r2SCAN gives Hf4MnFe3 (P4/mmm) (at 4 GPa) a cell volume per atom of 15.0 A^3/atom.

r2SCAN predicts that yttrium nickel aluminum germanide (YNiAl4Ge2) (R-3m) has a calculated electronic band gap of 0.00 eV.

EAM (force field) gives MoPt2Cu intermetallic (I4/mmm) a C44 of 85.30 GPa, a polycrystalline Poisson's ratio ν (Hill average) of 0.381, a polycrystalline longitudinal sound velocity of 4.138 km s⁻¹, a polycrystalline transverse sound velocity of 1.817 km s⁻¹ and a Debye temperature Θ_D from the average sound velocity of 251.9 K.

HSE06 gives Ti2TaNbCo12 intermetallic (P4/mmm) a calculated electronic band gap of 0.00 eV.

HSE06 gives TiAg intermetallic (P4/mmm) a DOS within ~0.2 eV of E_F of 1.035 states/eV per atom, an average band velocity magnitude at E_F of 4.546 10⁵ m/s, a C11 of 50.96 GPa, a C12 of 195.0 GPa, a C13 of 98.82 GPa and a C33 of 164.9 GPa.

vdW-DF gives Ga5As2Sb3 (R3m) (+1.5% biaxial strain in the (0001) plane) a DOS within ~0.2 eV of E_F of 0.064 states/eV per atom, a strain energy of 3.922 meV per atom and an average in-plane stress (tensile positive) of 1.338 GPa.

MACE-MPA-0 (machine-learned potential) gives Fe3Ni intermetallic (P4/mmm) a Debye temperature Θ_D from the average sound velocity of 430.9 K.

PBEsol predicts that Sr2Pt3Ag4 intermetallic (Fmmm) has a mass density of 11.18 g/cm^3, an average nearest-neighbor distance ⟨d_NN⟩ of 2.819 angstrom, a cell parameter a of 5.392 angstrom, a b-axis length of 9.431 angstrom, a unit-cell parameter c of 13.93 angstrom and an average Pt-site bond length (8 nearest neighbors) of 2.774 angstrom.

rVV10 gives VW2Se4Te2 (P3m1) a DOS within ~0.2 eV of E_F of 0.223 states/eV per atom, a spin polarization near E_F of -14.27 % and a maximum spin magnetic moment on a single atom of 0.860 Bohr magnetons.

AM05 predicts that scandium aluminum oxide (Sc3AlO) (Pm-3m) has a cell volume per atom of 16.4 A^3/atom.

r2SCAN predicts that BaEu2Cu6Al3 intermetallic (C2/m) (+2.4% biaxial strain in the (010) plane) has a DOS within ~0.4 eV of E_F of 1.261 states/eV per atom, a spin polarization near E_F of 63.29 % and a maximum spin magnetic moment on a single atom of 6.537 Bohr magnetons.

HSE06 gives EuMgBi2 intermetallic (I4/mmm) an enthalpy of formation of -0.71 eV/atom.